Calculated properties

r2SCAN+rVV10 predicts that an isolated slab with 8 metal-atom layers built from bulk ferroelectric Pca21 Hf$_{0.5}$Zr$_{0.5}$O$_2$ in the (100) orientation (in-plane cell relaxed, areas from the as-cut cell, no adsorbates, polar axis along [001], Hf and Zr on alternating planes, faces identified by the as-cut polarization) (remark: not checked against measurements; the film left that phase as it relaxed, and what it became depends on the search) has an excess energy per surface area (mean of both faces, relative to the crystal) of 1.528 J/m², an energy relative to the bulk monoclinic (P21/c) phase of 342.7 meV per cation and a vacuum level at the polarization's positive face minus that at its negative face of 0.00 eV.
r2SCAN on r2SCAN+rVV10 geometries predicts that an isolated slab with 8 metal-atom layers built from bulk ferroelectric Pca21 ZrO$_2$ in the (011) orientation (polar c axis, coverage of 3 NH$_3$ per 38 Å² on each face) (remark: not checked against measurements; includes the effect of the field from its faces' net charge; it may have no barrier to the lower form; only metastable) has an excess energy per surface area (mean of both faces, relative to the crystal and free NH3 at 0 K) of 0.507 J/m² and an energy relative to the bulk monoclinic (P21/c) phase and free NH3 at 0 K of 199.7 meV per cation.
HSE06 on r2SCAN+rVV10 geometries gives an isolated slab with 6 metal-atom layers built from bulk ferroelectric Pca21 HfO$_2$ in the (011) orientation (polar axis along c, clean surfaces) (remark: not checked against measurements; includes the effect of the field from its faces' net charge; it may have no barrier to the lower form; only metastable) an excess energy per surface area (mean of both faces, relative to the crystal) of 1.795 J/m² and an energy relative to the bulk monoclinic (P21/c) phase of 766.0 meV per cation.